Calculated properties

[DFT (r2SCAN)] F_O defect in amorphous InGaZnO₄ with a low mass density of 5.24 g cm⁻³, O site, d(Ga–O) = 1.86, 1.88 Å and d(Zn–O) = 2.04 Å in the defect-free cell (remark: a learned potential made the glass; not checked against measurements; one site in one model): reaction energy ΔE for V_O (charge 0) + ½F₂ → filled site (charge +1) with EF at the conduction band minimum (negative if favourable) = -5.19 eV, reaction energy ΔE for V_O (charge +2) + ½F₂ → filled site (charge +1) with EF at the conduction band minimum (negative if favourable) = -4.05 eV